Simulation summary

Q: What does rev-vdW-DF2 give for the CH2CCCHCHCHCO/Rh(211) adsorption system?
A: The shortest C-Rh distance (adsorbate C, surface Rh) is 2.02 Å, the shortest O-Rh distance (adsorbate O, surface Rh) is 2.08 Å, the max. C-C bond length (adsorbate) is 1.48 Å and the C–O bond distance in the adsorbate is 1.28 Å.